DFT results

With DFT-r2SCAN, we obtain for Sn2NiZr6 (space group P-62m) a ρ_calc of 7.23 g/cm^3, a signed distance to the hull of all other phases (positive above) of -6 meV per atom, a cohesive energy Ec of 5.52 eV/atom and a density of states at the Fermi level of 0.82 per eV per atom.
Calculations on BaCoMnOSe2 (space group P21/m) with DFT-HSE06 yield a calculated direct band gap of 3.35 eV.
Calculations on TiFeCu2S4 (space group P-4m2) with DFT-r2SCAN yield a maximum magnetic moment on an individual atom of 3.37 μB, a Js of 0.00 T, an abs(P(EF)) of 0.0 % and a FM stabilisation energy against the most favourable competing order of -126.1 meV per magnetic atom.
With DFT-PBEsol, we obtain for AlNi6Mn (space group P4/mmm) a ρph(300 K) along the most conductive axis of 7.83 μΩ cm, an average phonon-limited current spin polarization of 67 %, a magnitude of the mean spin polarization P of the phonon-limited conductivity of 67 % and a maximum spin polarization of the phonon-limited current over all directions of 68 %.